{"compound": "CoB", "space_group": "Pnma", "system": "+4.5% shear strain between [001] and [010]", "method": "BEEF-vdW", "density of electronic states g(E) within roughly 0.2 eV on either side of the Fermi level [states/eV per atom]": 0.259, "strain energy E_s [meV/atom]": 10.12, "τ [GPa]": 9.221}
{"compound": "V2CSn", "space_group": "P63/mmc, #194", "system": "on the lattice of V2CGe", "method": "r2SCAN", "density of electronic states g(E) within roughly 0.2 eV on either side of the Fermi level [states/eV per atom]": 0.603}
{"compound": "MgMoZr2", "space_group": "P4/mmm, #123", "method": "r2SCAN", "density of electronic states g(E) within roughly 0.2 eV on either side of the Fermi level [states/eV per atom]": 0.895, "Fermi velocity averaged over the Fermi surface [10⁵ m/s]": 3.354, "unscreened plasma energy averaged over polarisation directions [eV]": 4.097, "ħω_p,ab [eV]": 4.216, "ħω_p,c [eV]": 3.850, "mean ρ_0 × λ over crystal directions [10⁻¹⁶ Ω m²]": 12.46}
{"compound": "SnAgMg", "space_group": "P63/mmc, #194", "method": "SOGGA", "remark": "doubtful", "density of electronic states g(E) within roughly 0.2 eV on either side of the Fermi level [states/eV per atom]": 0.426}
{"compound": "AlCoIrSc", "space_group": "F-43m, #216", "method": "TPSS", "density of electronic states g(E) within roughly 0.2 eV on either side of the Fermi level [states/eV per atom]": 0.174, "Fermi velocity averaged over the Fermi surface [10⁵ m/s]": 3.320}
{"compound": "Pt3V5", "space_group": "P-4m2, #115", "method": "rev-vdW-DF2", "density of electronic states g(E) within roughly 0.2 eV on either side of the Fermi level [states/eV per atom]": 1.445}
{"compound": "VGaRu2", "space_group": "P4/mmm", "method": "PBEsol+SOC", "density of electronic states g(E) within roughly 0.2 eV on either side of the Fermi level [states/eV per atom]": 0.454}
{"compound": "famatinite-type Cu3AsSe4", "method": "PBEsol", "density of electronic states g(E) within roughly 0.2 eV on either side of the Fermi level [states/eV per atom]": 0.334}